Computed values

free-standing rock-salt (Fm-3m) AlN(100) slab with 9 cation layers, zero adsorbate coverage | r2SCAN+rVV10 (remark: not checked against measurements; the k-mesh can miss a band edge) | electron affinity (from the bulk band edge, mean of both faces) -0.71 eV